First-principles data

GaAlSb2 in P-4m2, Ti on Al's site, an ordered alloy by HSE06 hybrid DFT => distance between Ti and its nearest neighbor Sb in the 0 charge state 2.73 Å, magnitude of the Ti displacement from its lattice site for defect charge 0 0.04 Å, distance between Ti and its nearest neighbor Sb in the -1 charge state 2.74 Å, magnitude of the Ti displacement from its lattice site for defect charge -1 0.02 Å